DFT results

According to rev-vdW-DF2, the reaction CH3NC(CH3)NC* → CH3CNCH3* + CN* on Cu(111) has a nitrogen-carbon distance in the activated complex (bond being broken) of 1.69 Å, an abs(ν$_{imag}$) at the TS, rigid slab of 429 cm^-1, a Bader charge on the adsorbate in the transition state (net) of -0.77 e and a ZPE correction to the forward barrier of -0.09 eV. According to harmonic transition-state theory on rev-vdW-DF2, the reaction Mo(NH2)Br2* → Mo(HBr)(NH)Br* on Mo/N-terminated β-Mo2N(001) (remark: this method missed its lab check on barriers; the program warned about an electronic state; only an estimate, as no saddle converged) has a log10 of the reverse rate constant in s⁻¹ at 300 °C of 9.2. According to PBE0-D3(BJ)//ωB97X-D3(BJ), the gas-phase dissociative ionization e⁻ + SiH2(NHtBu) → SiH(NHtBu) + H⁺ + 2 e⁻ (remark: not checked against measurements) has a 0 K thermochemical threshold energy of 15.84 eV. At the CCSD(T)//ωB97X-D3(BJ) level, the gas-phase dissociative electron attachment e⁻ + NEtMe2 → (CH3)2NCHCH3⁻ + H (parent molecule: ethyldimethylamine) (remark: not checked against measurements) shows a 0 K thermochemical threshold energy of 4.12 eV. According to transition-state theory on rev-vdW-DF2//r2SCAN+rVV10, the reaction O-H* + HfCp2Cl2 → O-Hf(C5H5)Cl2* + CpH (HfCp2Cl2 = dichlorobis(cyclopentadienyl)hafnium) on amorphous Ta$_{2}$O$_{5}$ with 4.7 OH per 100 Å² of surface (in-plane cell area 1.27 nm², pressure of the gas 10 Pa) (remark: this method missed its lab check on sticking probabilities; one patch of a glass that a learned potential made; the slab has a lower form; with estimated vibrations) has a base-10 logarithm of the per-site net rate in s⁻¹ at 150 °C, assuming no competing reactions of -0.4, a base-10 logarithm of the per-site net rate in s⁻¹ at 250 °C, assuming no competing reactions of -0.7, a base-10 logarithm of the per-site net rate in s⁻¹ at 350 °C, assuming no competing reactions of -1.0 and a base-10 logarithm of the per-site net rate in s⁻¹ at 450 °C, assuming no competing reactions of -1.2. At the r2SCAN+rVV10 level, adsorbed SiCl$_{2}$ on the hydroxylated (-111) surface of monoclinic ZrO$_{2}$, with 4.5 bridging OH groups per nm² (not dissociated, surface concentration 0.75E14 cm-2) (remark: a bond of the surface opens) shows a Bader charge on the adsorbate (net, positive for electron loss) of 0.31 e and an adsorbate-induced shift of the vacuum level of 0.84 eV. At the LAK + Boltzmann transport with a constant mean free path level, Ca$_{3}$Tl$_{5}$ (space group Cmcm, No. 63) (crystal structure from r2SCAN, cell edges b, a, c in order of increasing length) (remark: the same calculation in r2SCAN missed its lab check; a component's sign depends on the scattering that is assumed) shows an ordinary Hall coefficient for B ∥ a and ω$_{cτ}$ ≪ 1 at 295 K (R$_{H}$ < 0 for electrons) of -6.54 ×10⁻¹⁰ m³/C, a low-field ordinary Hall constant at 295 K for a field applied along the b direction (positive if hole-like) of 2.64 ×10⁻¹⁰ m³/C, a low-field ordinary Hall coefficient R$_{H}$ at 295 K for B ∥ c of 0.708 ×10⁻¹⁰ m³/C and an orientationally averaged weak-field ordinary Hall coefficient at 295 K of -1.06 ×10⁻¹⁰ m³/C. According to DFT-PBEsol, tetragonal La:ZrO$_{2}$ (space group P42/nmc) with 6.25% La on the cation sublattice, 1.56% compensating vacancies on the O sublattice and sequential dopant filling of adjacent cation layers perpendicular to the polar phase's c axis (unstrained Zr$_{30}$La$_{2}$O$_{63}$ supercell) (remark: not checked against measurements) has a mean electronic dielectric constant of 5.54.